Calculated properties

Task: estimate the LDA result for In2GaSeS3 (space group P3m1, no. 156) (+4.5% uniaxial strain along [11-20], other dimensions held).
Answer: density of states within about 0.2 eV of the Fermi level 0.401 states/eV per atom

Q: What does PET-OMat-S (machine-learned potential) give for FeHf2NbO8 (space group Cmm2, no. 35)?
A: The shear modulus (Hill average) is 90.63 GPa, the Young's modulus (Hill average) is 235.5 GPa, the Poisson's ratio (Hill average) is 0.299, the longitudinal speed of sound in a polycrystal is 6.625 km/s, the transverse speed of sound in a polycrystal is 3.547 km/s and the elastic Debye temperature is 512.7 K.

Q: What does PBEsol give for Ba2In2O5 (space group Ima2) (+1% uniaxial strain along [100])?
A: The longest distance from In to its first shell of neighbours is 2.323 Å and the mean transverse strain is -0.386 %.

Task: estimate the PET-OMAD-S (machine-learned potential) result for Hf2MoN3 (space group P-3m1, no. 164) (+2.4% biaxial strain in the (0001) plane).
Answer: energy relative to the unstrained cell 18.78 meV/atom and mean in-plane stress, positive in tension 10.90 GPa

Task: estimate the r2SCAN result for Ba2SiN2Cl2 (space group C2/m, no. 12) (at 2 GPa).
Answer: volume 25.0 Å³/atom

Q: What does PBEsol give for ordered Al0.5Ga0.5N (space group P4/mmm, no. 123) (+0.5% uniaxial strain along [110]) (remark: without LO-TO splitting)?
A: The highest zone-center phonon is 643 cm-1.

Q: What does SevenNet-l3i5 (machine-learned potential) give for Pb2ZrHfO6 (space group R3m)?
A: The shear modulus (Hill average) is 52.55 GPa, the Young's modulus (Hill average) is 137.4 GPa, the energy relative to the Cm structure is -1.28 meV/atom, the Poisson's ratio (Hill average) is 0.307, the longitudinal speed of sound in a polycrystal is 4.673 km/s and the transverse speed of sound in a polycrystal is 2.464 km/s.

Task: estimate the r2SCAN+SOC result for Ga2Ge2Te5 (space group P-3m1).
Answer: density of states within about 0.2 eV of the Fermi level 0.380 states/eV per atom

Q: What does r2SCAN give for LiCoF4 (space group P21/c) (-2% uniaxial strain along [100]) (remark: not the ground state)?
A: The magnetic moment is 0.67 μB/atom.

Task: estimate the PBEsol result for body-centered cubic gold (remark: doubtful).
Answer: density of states within about 0.2 eV of the Fermi level 0.284 states/eV per atom

Q: What does MACE-MPA-0 (machine-learned potential) give for ZrNb2CN2 (space group I4/mmm) (+3% biaxial strain in the (110) plane)?
A: The energy relative to the unstrained cell is 34.74 meV/atom and the mean in-plane stress, positive in tension is 14.71 GPa.

Task: estimate the rev-vdW-DF2 result for ScGe2SbS5 (space group P3m1, no. 156) (+2% biaxial strain in the (0001) plane).
Answer: lattice constant a 3.884 Å, lattice constant c 15.08 Å, density 3.980 g/cm³, mean distance to the nearest neighbour 2.649 Å, shortest distance from S to its first shell of neighbours 2.527 Å and longest distance from S to its first shell of neighbours 2.939 Å

Task: estimate the PBE result for Cd4SSe2Te (space group Cm, no. 8) (-1% uniaxial strain along [010]).
Answer: hole mass (harmonic mean over directions) 0.150 m_e, energy relative to the unstrained cell 0.461 meV/atom and uniaxial stress, positive in tension -0.444 GPa

Q: What does r2SCAN give for vanadium dioxide(B)?
A: The density of states within about 0.4 eV of the Fermi level is 0.356 states/eV per atom, the spin polarisation near the Fermi level is 99.98 % and the largest spin moment on one atom is 1.227 μB.

Q: What does PBE give for a two-dimensional crystal of germanium monosulfide (GeS)?
A: The ionization potential is 4.51 eV.

Q: What does rigid-ion Morse (force field) give for tetragonal SrTiO3 (space group I4/mcm) (+2% uniaxial strain along [001]) (remark: doubtful)?
A: The energy relative to the unstrained cell is 2.401 meV/atom and the uniaxial stress, positive in tension is 3.131 GPa.

Q: What does optB88-vdW give for ordered InSb0.75P0.25 (space group P-43m, no. 215)?
A: The bulk modulus is 42 GPa.

Q: What does SevenNet-0 (machine-learned potential) give for W8CoCuSi2 (space group P422, no. 89)?
A: The elastic constant C44 is 73.43 GPa.

Q: What does GW (G0W0@PBE) give for strontium zirconium oxide (SrZrO3) (space group R3m, no. 160) (on the lattice of SrTiO3)?
A: The calculated smallest direct gap is 5.569 eV.

Q: What does HSE06@PBE give for InGa2AlP4 (space group Pm, no. 6) (+2% uniaxial strain along [001])?
A: The calculated smallest direct gap is 1.893 eV.

Q: What does LDA give for CdMnSeTe (space group Cm, no. 8) (+1.5% uniaxial strain along [100])?
A: The magnetic moment is 0.00 μB/atom.

Q: What does r2SCAN give for Pt3PdGeSi3 (space group Pm) (+1.5% biaxial strain in the (100) plane)?
A: The calculated band gap is 0.00 eV.

Q: What does PBEsol give for LaYH2O4 (space group Pm, no. 6)?
A: The formation energy is -2.71 eV/atom.

Task: estimate the PBE result for HfMoSi2C4 (space group P3m1, no. 156) (-1% biaxial strain in the (0001) plane).
Answer: energy relative to the unstrained cell 3.009 meV/atom and mean in-plane stress, positive in tension -3.861 GPa